## KPbIrH6 (space group No. 216)
DFT (PBEsol) results
volume: 12.3 Å³ per atom